First-principles data

1. Sn5Pb4Si3 [P3m1], on the lattice of Sn5Ge4Si3: r²SCAN (remark: without LO-TO splitting) top optical phonon 399 cm⁻¹
2. Ba4As2BrI [R-3m]: r²SCAN (remark: doubtful) hole mass (harmonic mean over directions) 1.480 m_e
3. monoclinic AuZrAsO5 [C2/c]: HSE (remark: doubtful) hole mass (harmonic mean over directions) 1.925 m_e
4. monoclinic indium monoselenide [C2/m], -4.5% [001] uniaxial strain: DFT-LDA theoretical smallest direct gap 1.105 eV [lab value: unstrained InSe (hexagonal layered): smallest direct gap = 1.4 eV]